wurtzite ZnO, N–Sn defect pair ($\mathrm{N_{O}}$–$\mathrm{Sn_{Zn}}$), charge state +1; r2SCAN (remark: such values missed their lab check, which had only other elements); initial-state Zn 2p binding-energy shift from the perfect crystal (mean over 3 atoms 2.5 Å from the defect's centre): 0.36 eV; initial-state Zn 2p binding-energy shift from the perfect crystal (one atom 3.1 Å from the defect's centre): 0.62 eV; initial-state Zn 2p binding-energy shift from the perfect crystal (mean over 4 atoms 3.5 Å from the defect's centre): 0.64 eV